Simulation summary

## ordered Hf0.5Zr0.5O2 (No. 7), La-Ti pair (La_Hf–Ti_Hf), defect with net charge -1 in the polar orthorhombic polymorph, (001) planes occupied alternately by hafnium and zirconium
r²SCAN results
remark: such values missed their lab check
O 1s XPS binding energy shift from the pristine host (initial-state approximation, one atom 1.0 Å away from the defect center): 0.17 eV
O 1s XPS binding energy shift from the pristine host (initial-state approximation, one atom 2.3 Å away from the defect center): -0.32 eV
initial-state O 1s BE shift vs. pristine bulk (one atom at 2.5 Å from the defect center, lower-valued of 2 distinct environments there): -0.11 eV
initial-state O 1s core-level shift (CLS, binding-energy scale) from pristine bulk for one atom in the shell 2.5 Å from the defect center, higher in value of the shell's 2 site classes: 0.11 eV
O 1s XPS binding energy shift from the pristine host (initial-state approximation, one atom 2.6 Å away from the defect center): -0.45 eV
O 1s XPS binding energy shift from the pristine host (initial-state approximation, one atom 2.8 Å away from the defect center): -0.52 eV